When the initial uptake of methoxo(methyl)bis(methylcyclopentadienyl)hafnium with no inhibitor on clean copper (111) versus OH-terminated amorphous TiO<sub>2</sub> (4.1 OH/nm²) (precursor at 10 Pa) is calculated with transition-state theory on optB88-vdW//r2SCAN+rVV10 (no better than guessing on published processes) (remark: r2SCAN+rVV10 missed its lab check on sticking probabilities; first steps on ideal surfaces, not a film's selectivity; one patch of a glass that a learned potential made; the limits are for a further step that takes 1 s or no time; this approach missed its lab check on selectivity; uptake on Cu(111) may be too high), the lower limit of log10 of the uptake rate on Cu(111) over that on TiO2 (150 °C) is -10.3, the lower limit of log10 of the uptake rate on Cu(111) over that on TiO2 (250 °C) is -9.7, the lower limit of log10 of the uptake rate on Cu(111) over that on TiO2 (350 °C) is -9.3, the upper limit of log10 of the uptake rate on Cu(111) over that on TiO2 (150 °C) is -2.1, the upper limit of log10 of the uptake rate on Cu(111) over that on TiO2 (250 °C) is -3.1 and the upper limit of log10 of the uptake rate on Cu(111) over that on TiO2 (350 °C) is -3.7.